Simulation summary

r²SCAN+D3(BJ) run on tetragonal Cs₂CaCl₄ (space group I4/mmm) finished: formation energy per atom = -2.6 eV/atom
LDA run on tetragonal BaMgTiSe₄ (space group P4/nbm) finished: theoretical energy gap = 1.8 eV